{"formula": "ordered Sr0.5Ca0.5O", "sg": "I4_1/amd", "xc": "r2SCAN", "calculated band gap [eV]": 3.96}
{"formula": "CuBe11Se12", "sg": "Fdd2", "xc": "r2SCANh", "calculated band gap [eV]": 0.45}
{"formula": "pyroxmangite (MnSiO3)", "sg": "P-1", "xc": "r2SCAN+U", "calculated band gap [eV]": 3.22}
{"formula": "Li6Bi8O22(O2)", "sg": "P-1", "xc": "HSE06", "calculated band gap [eV]": 1.93}